r2SCAN+rVV10 predicts that a free-standing TiO2(001) thin film (rutile, P42/mnm, 10 cation layers) (2×2 supercell, 4 HF adsorbed on each surface per 84 Å² cell) (remark: not checked against measurements; these methods wrongly put other TiO2 phases below rutile) has a relative energy (bulk P42/mnm rutile plus free HF at 0 K taken as zero) of 29.8 meV per cation.